CuAlTe₂ (copper aluminum ditelluride) (P3m1, #156), -3% biaxial strain in the (0001) plane; DFT (PBE); energy relative to the unstrained structure: 16.21 meV/atom; average in-plane stress (σxx + σyy)/2 (tensile > 0): -3.252 GPa
ordered Sb₂Se₁.₅Te₁.₅ (P1̄, #2), +1% biaxial strain in the (001) plane; r2SCAN+D3(BJ); energy relative to the unstrained structure: 1.449 meV/atom; average in-plane stress (σxx + σyy)/2 (tensile > 0): 0.794 GPa